Computed values

Task: estimate the MACE-MPA-0 (machine-learned potential) result for GaAlO3 (Pnma, orthorhombic).
Answer: energy relative to the R3 phase 84.77 meV/atom